First-principles data

Formula & System & Functional & Remark & Minimum energy thermochemically required for the reaction at 0 K [eV] \\
\hline
gas-phase DEA reaction PtCl2(CO)2 + e⁻ → PtCl(CO)2⁻ + Cl & - & PBE0-D3(BJ)//ωB97X-D3(BJ) & not checked against measurements & 0.27 \\
gas-phase DEA reaction GaF3 + e⁻ → GaF2⁻ + F & - & ωB97M-V//ωB97X-D3(BJ) & not checked against measurements & 2.14 \\
gas-phase dissociative electron attachment e⁻ + SnCl2(NMe2) → SnCl2⁻ + NMe2 & - & r2SCAN-D4//ωB97X-D3(BJ) & not checked against measurements & -0.56 \\
gas-phase dissociative ionization e⁻ + Ru(CO)4(thf) → Ru(CO)3(thf) + CO⁺ + 2 e⁻ & thf: tetrahydrofuran & r2SCAN-D4//ωB97X-D3(BJ) & not checked against measurements & 15.10 \\
the gas-phase dissociative electron attachment e⁻ + AlHBr → AlBr⁻ + H & - & CCSD(T)//ωB97X-D3(BJ) & not checked against measurements & 1.22 \\
gas-phase dissociative ionization e⁻ + InMeCl → InMe + Cl⁺ + 2 e⁻ & - & PBE0-D3(BJ)//ωB97X-D3(BJ) & not checked against measurements & 15.81 \\
gas-phase dissociative ionization e⁻ + Ta(NtBu)(NH2)2 → Ta(NtBu)(NH2)⁺ + NH2 + 2 e⁻ & - & PBE0-D3(BJ)//ωB97X-D3(BJ) & not checked against measurements & 10.67 \\
formation of the HCNH⁺/H⁻ ion pair in electron collisions with free CH2=NH molecules & parent molecule: methanimine & PBE0-D3(BJ)//ωB97X-D3(BJ) & not checked against measurements & 10.58 \\
gas-phase dissociative ionization e⁻ + ZnH(OtBu) → ZnH + OtBu⁺ (rearranged) + 2 e⁻ & - & PBE0-D3(BJ)//ωB97X-D3(BJ) & not checked against measurements & 9.52 \\
gas-phase dissociative electron attachment e⁻ + InCl2(NHtBu) → InCl2 + NHtBu⁻ & - & ωB97M-V//ωB97X-D3(BJ) & not checked against measurements & 2.02 \\
gas-phase dissociative electron attachment e⁻ + GaH2Ph → GaH2⁻ + Ph & - & PBE0-D3(BJ)//ωB97X-D3(BJ) & not checked against measurements & 2.47 \\
the gas-phase dissociative ionization e⁻ + ZnEt2 → ZnEt + C2H5⁺ + 2 e⁻ & - & ωB97M-V//ωB97X-D3(BJ) & not checked against measurements & 10.80 \\
the gas-phase dissociative electron attachment e⁻ + MoO2Cl2(NHMe2) → MoO2Cl(NHMe2)⁻ + Cl & - & r2SCAN-D4//ωB97X-D3(BJ) & not checked against measurements & 2.58 \\
gas-phase dissociative ionization e⁻ + WCpH2 → WH2⁺ (rearranged) + Cp + 2 e⁻ & - & CCSD(T)//ωB97X-D3(BJ) & not checked against measurements; a ground state's spin is unsure & 12.49 \\
gas-phase dissociative ionization e⁻ + iBu → Me2C=CH2⁺ + H + 2 e⁻ & parent molecule: isobutyl radical & r2SCAN-D4//ωB97X-D3(BJ) & not checked against measurements & 10.17 \\
the gas-phase dissociative ionization e⁻ + Sn(NH2) → Sn + NH2⁺ + 2 e⁻ & - & r2SCAN-D4//ωB97X-D3(BJ) & not checked against measurements; an atom's spin-orbit lowering may be too small & 14.05 \\
the gas-phase dissociative electron attachment e⁻ + TiMeF2 → TiF2⁻ + CH3 & - & CCSD(T)//ωB97X-D3(BJ) & not checked against measurements & 1.78 \\
dipolar dissociation (DD) channel e⁻ + Ir(O)H2 → O⁻ + [IrH2]⁺ + e⁻ (gas phase) & - & r2SCAN-D4//ωB97X-D3(BJ) & not checked against measurements & 12.27 \\
gas-phase dissociative electron attachment e⁻ + SiMe3(CF3) → SiMe2(CF3)⁻ + CH3 & - & PBE0-D3(BJ)//ωB97X-D3(BJ) & not checked against measurements & 2.30 \\
the gas-phase dissociative electron attachment e⁻ + SbH3 → SbH2 + H⁻ & - & ωB97M-V//ωB97X-D3(BJ) & not checked against measurements & 2.01 \\
the gas-phase ion-pair formation e⁻ + Mo(MeCp)(CO)(NO) → Mo(CO)(NO)⁺ + MeCp⁻ + e⁻ & - & r2SCAN-D4//ωB97X-D3(BJ) & not checked against measurements; the double hybrid and the other functionals disagree & 10.09 \\
gas-phase electron-impact dissociative ionization e + GeH3F → GeH3⁺ + F + 2e & - & PBE0-D3(BJ)//ωB97X-D3(BJ) & not checked against measurements & 13.20 \\
gas-phase dissociative ionization e⁻ + Ta(NtBu) → Ta⁺ + NtBu + 2 e⁻ & - & PBE0-D3(BJ)//ωB97X-D3(BJ) & not checked against measurements; an atom's spin-orbit lowering may be too small & 13.08 \\
the gas-phase dissociative ionization e⁻ + InOF → InO + F⁺ + 2 e⁻ & - & ωB97M-V//ωB97X-D3(BJ) & not checked against measurements & 21.31 \\
gas-phase dissociative ionization e⁻ + BMe3(NCMe) → BMe3 + MeCN⁺ + 2 e⁻ & NCMe: acetonitrile & ωB97M-V//ωB97X-D3(BJ) & not checked against measurements & 11.96 \\
gas-phase DI process e⁻ + CH3CHFCH3 → 2e⁻ + CH3CHF⁺ + CH3 & parent molecule: 2-fluoropropane & PBE0-D3(BJ)//ωB97X-D3(BJ) & - & 11.66 \\
gas-phase DEA reaction TiH3(SH) + e⁻ → TiH2(SH)⁻ + H & - & CCSD(T)//ωB97X-D3(BJ) & not checked against measurements & 1.03 \\
gas-phase ion-pair formation e⁻ + GeH2Me2 → GeHMe2⁺ + H⁻ + e⁻ & - & PBE0-D3(BJ)//ωB97X-D3(BJ) & not checked against measurements & 9.63 \\
electron-impact dissociative attachment of RuCl3(NH2) gas forming RuCl2(NH2) and Cl⁻ & - & PBE0-D3(BJ)//ωB97X-D3(BJ) & not checked against measurements & -0.86 \\
gas-phase dissociative ionization e⁻ + TiCl3(NEt2) → TiCl3⁺ + NEt2 + 2 e⁻ & - & ωB97M-V//ωB97X-D3(BJ) & not checked against measurements & 12.08 \\
gas-phase reaction e + SiF(NH2) → NH2⁺ + SiF + 2e & - & r2SCAN-D4//ωB97X-D3(BJ) & not checked against measurements & 15.55 \\
gas-phase ion-pair formation e⁻ + Ru(CO)2(CNMe) → Ru(CO)(CNMe)⁻ + CO⁺ + e⁻ & CNMe: methyl isocyanide & CCSD(T)//ωB97X-D3(BJ) & not checked against measurements & 14.76 \\